Calculations on ThSbTe [No. 129] with r²SCAN+rVV10 yield a volume per atom of 29.9 Å³ per atom.
With r²SCAN, an upper bound, we obtain for CdK$_{2}$Cl$_{2}$F$_{2}$ [No. 139] an E$_{nonpolar}$ − E$_{polar}$ of 0.0 meV atom⁻¹ and an energy barrier for polarization reversal of 0.0 meV atom⁻¹.